Calculations on BaSrMgGe2 (space group Amm2) with DFT (r2SCAN) yield a mean atomic volume of 29.0 Å3/atom.